formula; system; method; remark; result
amorphous form of InGaZnO4; "O atom (bonded to 2 Ga and 1 Zn; to 1 Ga and 3 Zn without the defect; 3.95 Å from the defect) at an O vacancy (charge +2; the missing O was bonded to 1 In, 1 Ga and 1 Zn; nearest metals In at 2.1 Å, Zn at 2.2 Å, Ga at 2.4 Å, Zn at 2.9 Å and Zn at 3.0 Å)"; r²SCAN; "such values missed their lab check; a learned potential made the glass"; "quadrupole coupling C_Q of ¹⁷O 4.10 MHz; field-gradient asymmetry η 0.78"
amorphous InGaZnO_x (In/Ga/Zn molar ratio 3/1/2); O atom (bonded to 2 In and 2 Zn at 2.05 to 2.16 Å), quenched, defect-free, sample ID 7; r²SCAN; "such values missed their lab check; a learned potential made the glass"; "quadrupole coupling C_Q of ¹⁷O -3.02 MHz; field-gradient asymmetry η 0.66"
amorphous In-Ga-Zn oxide (In:Ga:Zn = 1:1:2); O atom (bonded to 1 In, 1 Ga and 1 Zn at 1.82 to 2.09 Å), defect-free, quenched sample 6; r2SCAN with semicore states; "such values missed their lab check; a learned potential made the glass"; quadrupole coupling C_Q of ¹⁷O 4.66 MHz
amorphous In-Ga-Zn oxide (In:Ga:Zn = 2:1:1); "O atom (bonded to 3 In; to 4 In without the defect; 2.96 Å from the defect) at interstitial H (charge -1; as H on metal; nearest metals In at 1.7 Å, In at 2.1 Å, Zn at 2.5 Å, In at 3.2 Å and In at 3.4 Å)"; HSE06 on r2SCAN geometries; "such values missed their lab check; a learned potential made the glass; usually not the lowest form at this charge; includes a lasting rearrangement of the glass"; quadrupole coupling C_Q of ¹⁷O 6.23 MHz
amorphous indium gallium oxide with an atomic In:Ga ratio of 1:5; O atom (bonded to 2 In and 2 Ga at 1.87 to 2.25 Å), quenched, defect-free, sample ID 2; r²SCAN; "such values missed their lab check; a learned potential made the glass"; "quadrupole coupling C_Q of ¹⁷O -3.37 MHz; field-gradient asymmetry η 0.65"
amorphous InGaZnO_x (In/Ga/Zn molar ratio 1/3/2); O atom (bonded to 2 Ga and 1 Zn at 1.83 to 1.94 Å), quenched, defect-free, sample ID 7; LAK on r2SCAN geometries; "such values missed their lab check; a learned potential made the glass"; quadrupole coupling C_Q of ¹⁷O 5.28 MHz